First-principles data

- orthorhombic Mo2 Nb1 S8 Ta1 in Pmm2, No. 25: rev-vdW-DF2 DOS within ~0.4 eV of EF 0.367 states/eV per atom
- orthorhombic In5 P2 S3 Sb1 in Pmm2, No. 25: sX-LDA theoretical energy band gap 0.31 eV
- tetragonal C1 N4 Sc5 in I4/m, No. 87, (001) slab, 6.7 Å thick film: PBEsol surface energy γ 1.38 J/m^2
- Cu2CdSiS4 in Pmn21, Zr substituting for Cu, 25% Zr: WC (remark: doubtful) total spin moment ms of the cell 0.332 μB, maximum local spin moment 0.122 μB
- orthorhombic Ag6 Al6 La1 Y2 in Fmmm, No. 69: PBEsol enthalpy of formation -0.34 eV atom⁻¹
- Hf3Zr3RhSb2 in P31m, Ta substituting for Hf, 1 in 9: PET-OMat-S (machine-learned potential) substitution energy E_sub 0.69 eV
- hexagonal Ca1 P1 Pt1 in P-6m2, No. 187, (11-20) slab, 4.0 Å thick film: vdW-DF E_vac − EF 3.67 eV
- orthorhombic Ga1 Pd2 Sr2 in Immm, No. 71, (100) slab, 6.5 Å thick film: PBEsol DOS within ~0.2 eV of EF 0.630 states/eV per atom
- BiSbAs2 in R3m, S substituting for As (next to 3 Sb), 1 in 14: HSE06+D3(BJ) DOS within ~0.4 eV of EF 0.237 states/eV per atom
- tetragonal Cr1 Nb2 Pt9 in P4/mmm, No. 123, neutral Cr-on-Pt antisite defect (Cr_Pt) (site 2 of 4), 24-atom simulation cell: PBEsol DOS within ~0.4 eV of EF 0.750 states/eV per atom, spin polarisation near the Fermi level 29.51 %, total spin moment ms of the cell 9.186 μB, maximum local spin moment 3.304 μB
- Ag2CdSnS4 in Pmn21: r2SCAN average electron effective mass 0.13 m_e
- tetragonal Cr1 In1 Pd6 in P4/mmm, No. 123, neutral Pd-on-In antisite defect (Pd_In), 32-atom simulation cell, with respect to the elemental phases: HSE06 (remark: doubtful: it includes the strain energy of another functional's geometry) E_form 1.88 eV
- HfPt2S3Se3 in P3m1, P substituting for S (site 1 of 3), 1 in 12: DD-r²SCANH (remark: doubtful: the step to a band edge, which was taken from another method's bands, may not hold here) theoretical occupied-unoccupied gap 0.000 eV
- InAl4P4Sb in R3m, neutral Sb vacancy, 40-atom cell: PBEsol total spin moment ms of the cell 1 μB, maximum local spin moment 0.165 μB
- orthorhombic O4 Se1 Te1 in C222_1, No. 20: MACE-MPA-0 (machine-learned potential) (remark: doubtful: the cell and its end members may not have kept one structure) mixing energy relative to TeO2 and SeO2 in the P41212 structure 6.797 meV/atom
- Pb2TeO5 in C2/m: MACE-MPA-0 (machine-learned potential) enthalpy of formation -1.21 eV atom⁻¹
- hexagonal As4 Ca1 Co6 in P-6m2, No. 187, Fe-for-Co substitution (Fe_Co) (11-fold site), 1/18 substitution: r²SCAN+rVV10 (remark: doubtful: the cells may be in different spin or electronic states, so their differences needn't come from the stated change) substitution energy E_sub -0.51 eV
- tetragonal Np1 O4 Se4 Th3 in I4mm, No. 107: HSE06 (remark: doubtful) theoretical energy band gap 0.00 eV
- Mg4Zn4S5Se3 in P3m1, As substituting for Se (site 3 of 3), 1 in 9: r2SCAN total spin moment ms of the cell 1 μB, maximum local spin moment 0.400 μB
- AgSn in I4/m, (110) surface, 22.5 Å film: HSE06 DOS within ~0.2 eV of EF 0.298 states/eV per atom
- tetragonal Co4 Ir1 in I4/mmm, No. 139, neutral Co-site vacancy (V_Co) (next to 12 Co), cobalt-rich, 25 atoms/cell: MACE-MPA-0 (machine-learned potential) E_form 1.78 eV
- monoclinic In2 O5 Sr2 in C2/m, No. 12, (100) slab, 9.6 Å thick film: HSEsol theoretical minimum direct band gap 3.106 eV
- tetragonal Pt1 Rh1 Si2 Y1 in I-4m2, No. 119, neutral Si-on-Rh antisite defect (Si_Rh), 25-atom simulation cell, with respect to the elemental phases: HSE06 (remark: doubtful: it includes the strain energy of another functional's geometry) E_form 2.56 eV
- TiCoNiCu in P4mm, (110) surface, 6.3 Å film: LDA (remark: doubtful: it includes the strain energy of another functional's geometry) surface energy γ 2.32 J/m^2
- orthorhombic Au1 O1 Se1 Y1 in Cmme, No. 67: r2SCAN theoretical largest energy gap near the Fermi level 0.818 eV, theoretical occupied-unoccupied gap 0.818 eV
- orthorhombic Cl5 Fe1 Tl3 in Fmmm, No. 69: LDA maximum local spin moment 3.329 μB
- orthorhombic Hf4 Pd1 Rh1 in Cmmm, No. 65: PBEsol average volume per atom 18.5 Å3/atom
- CaLa5Au6 in Immm, (001) surface, 15.7 Å film: MACE-MPA-0 (machine-learned potential) surface energy γ 0.65 J/m^2
- monoclinic Mg7 Y1 Zn5 in Cm, No. 8, neutral Zn-site vacancy (V_Zn) (12-fold site), 26-atom simulation cell: AM05 DOS within ~0.4 eV of EF 0.418 states/eV per atom
- Al1 Mo1 Ti2, thin film exposing the (110) face, thickness ~14 Å, Ta replacing the outermost Ti atoms: HSE06 DOS within ~0.2 eV of EF 0.437 states/eV per atom
- triclinic Mg1 O3 Ti1 in P-1, No. 2, (001) slab, 10.1 Å thick film: HSE06 electron affinity 2.81 eV
- monoclinic Bi1 O3 Y1 in C2/c, No. 15, Sn-for-Bi substitution (Sn_Bi), 1/8 substitution: SevenNet-l3i5 (machine-learned potential) substitution energy E_sub 0.28 eV